Simulation summary

[DFT-PBEsol] SrMg₄Ga₂ (Cmmm, No. 65): volume = 23.4 Å^3/atom
[optB88-vdW] TiSiC₂ (P4̄m2, No. 115), neutral V_Si center, 32-atom cell (remark: doubtful: the moment doesn't fit the electron count, so bands are partly filled on this k-mesh): net spin magnetic moment per cell = 2.36 μ_B, max. atomic spin moment ms = 0.298 μ_B
[DFT-PBEsol] Nb4Sn3 (I4/mmm), (101) surface, 7.0 Å film: work function Φ = 3.78 eV
[r2SCAN+SOC] Y₄SiPTe₂ (P2/m, No. 10), Sn_Si center, 1 in 4: DOS near EF (about ±0.4 eV) = 0.278 states/eV per atom